DFT results

According to HSE06 ΔSCF on r²SCAN+rVV10 geometries, an O atom (in a molecule with no bond to the surface; bonded to H and O; donating an H bond to O; one of 2 alike) of intact adsorbed H2O2 on a-InGaZnO4 (6.9 OH/nm²) (coverage 0.86 per nm²) (remark: not checked against measurements; one small patch, and a learned potential made the glass; the surface is metastable, as it has a lower form; less sure, as electrons probably drifted into a level that the hole pulls down) has a core-level O 1s binding-energy shift (relative to O bonded to H and O in gaseous H2O2) of -2.81 eV.

At the HSE level, Al at a substitutional site neighboring B at a substitutional site in diamond cubic Si (Fd-3m) (net spin 1 μB at charge -1 and 0 μB at charge -2) (remark: the pair isn't bound at some charges; such values missed their lab check) shows an effective phonon energy (charge -1, along the -1/-2 configuration coordinate) of 32 meV, a relaxation energy (charge -2, from the geometry of charge -1) of 0.16 eV, a Huang Rhys factor (charge -2, from the geometry of charge -1) of 3.9, an effective phonon energy (charge -2, along the -1/-2 configuration coordinate) of 41 meV and an emission width at 0 K (electron capture at charge -1) of 0.19 eV.

At the r²SCAN molecular dynamics level, the recoil ejection of AlF from the surface of reconstructed F-terminated a-Al2O3 surface (kick along the outward normal to the group AlF as a whole, which has 3 Al-O bonds to the surface and whose Al lies 1.40 Å below the highest atom, 1.11 nm² cell at 0 K, one trajectory after a recoil of 18.28 eV) (remark: a learned potential made the glass) shows a force pulling the AlF back (at 6.18 fs) of 5.27 eV/Å, a force pulling the AlF back (at 12.52 fs) of 6.96 eV/Å, a force pulling the AlF back (at 19.33 fs) of 6.89 eV/Å, a force pulling the AlF back (at 28.59 fs) of 4.74 eV/Å, a force pulling the AlF back (at 38.4 fs) of 2.55 eV/Å and a force pulling the AlF back (at 49.38 fs) of 2.31 eV/Å.

According to GGA-PBEsol, bromine at the coincidence-lattice interface of copper (111) with the (0001) face of β-phase Si3N4 (one solute atom per 0.50 nm², matched at 9:1 surface cells, rotated by 0°, Si3N4 strained by -0.3% and -0.3%) (remark: the same calculation in r2SCAN missed its lab check; an idealized interface, with no sites tried inside the Si3N4; the conductor would break within itself first; the fracture surfaces are metastable) has a Rice-Wang change in the work of separation per solute atom (negative if embrittling) (solute on the Cu fracture surface) of -2.96 eV.

At the r²SCAN level, C on the As site neighboring S on the As site in cubic AsGa (charge 0, atom: Ga with 1 C at 2.02 Å, 2 As at 2.49 Å and 1 S at 2.69 Å, 2.0 Å from the defect) shows a Bader charge of Ga (ground state) of 0.87 e and a change in the Bader charge of Ga (from the perfect crystal) of 0.20 e.

According to rev-vdW-DF2, CH3CCHC on Al/Cu-terminated θ-CuAl2(101) has a shortest bond from adsorbate C to surface Al of 1.98 Å, a shortest bond from adsorbate C to surface Cu of 2.21 Å, a longest C-C bond length within the adsorbate of 1.51 Å and a longest C-H bond length within the adsorbate of 1.11 Å.

At the r²SCAN+rVV10 level, the added Mo atom (originally bonded to 4 Mo) carrying 4 CO on Mo(110) carrying one adatom (1.75 nm² cell) (remark: a state may be metastable) shows a length of the Mo atom's shortest bond to the surface of 2.71 Å and a number of the Mo atom's remaining bonds to the surface of 3.

According to PBEsol on HSE06 geometries, Ti on the Al site neighboring a H interstitial in wurtzite AlN (P63mc) (charge +1, spin 1/2, about Cs symmetry, nucleus: Al with 4 N at 1.86 to 1.98 Å and 1 H at 2.08 Å, 3.07 Å from the atom with the most spin) (remark: this charge is never the stable one) has a quadrupole coupling eQVzz/h of ²⁷Al of 12.1 MHz and a net spin on the atom (in its Voronoi cell) of 0.007 electrons.

According to r²SCAN, an O atom (bonded to 3 Ga; to 2 Ga without the defect; 3.98 Å from the defect) at an O vacancy holding two H (charge +2; as one H on metal and a hydroxyl; the missing O was bonded to 1 In and 2 Ga; nearest metals Ga at 1.8 Å, Ga at 1.9 Å, In at 2.5 Å, Ga at 3.2 Å and Ga at 3.6 Å) in In-Ga-O in the amorphous phase (In:Ga at. ratio 1:5) (remark: not checked against measurements; a learned potential made the glass; without the cell's charged background, about 0.2 eV higher per unit of positive charge; with the core hole its sign may differ) has an initial-state O 1s binding-energy shift (relative to its element's mean in the defect-free film) of -0.84 eV and an initial-state O 1s binding-energy shift (relative to the same atom without the defect) of 0.65 eV.

At the TASK on r²SCAN+rVV10 geometries level, 2H-MoTe2 (P63/mmc) with Sb on 1% of the Te sites (2.6×10²⁰ cm⁻³) (bulk layered crystal, periodic array of neutral dopants, at the undoped r2SCAN+rVV10 lattice, no spin-orbit coupling) (remark: not checked against measurements) shows a spectral weight kept by the unfolded band (at the Fermi surface) of 70 %, a share of the band on Sb (at the Fermi surface) of 6.1 % and a share of the band on the replaced atom before doping (at the Fermi surface) of 0.3 %.

At the r²SCAN ΔSCF level, an added F atom (bonded to 1 Zr at 2.16 Å and 3 Ti at 2.20 to 2.24 Å; 1.1 Å outside the electrode's outer plane that the polarization points towards) at interstitial F (1.1 Å outside the electrode's outer plane that the polarization points towards) in a stack of TiN(111)–Hf0.5Zr0.5O2–TiN(111) sandwich structure with Hf0.5Zr0.5O2 in the orthorhombic phase (remark: atoms' shifts narrowly missed their lab check; one small model of the interface; the stack's own moments are left out; the oxide's binding energies are probably too high) shows a core-level F 1s binding energy (from the Fermi level, calibrated to one measured line) of 687.07 eV.

According to HISS, Na interstitial defect near the interface between SiO2 and the underlying Si3N4 (4.4 Å into the amorphous Si3N4 from interface 2, bonded to 4 N at charge +1, bonded to 4 N at charge -1) (remark: one site in one model; a metastable level in HSE06; the same calculation in HSE06 missed its lab check) has a transition level above valence band of amorphous Si3N4 (+1/0) of 3.45 eV and a transition level above valence band of amorphous Si3N4 (0/-1) of 2.16 eV.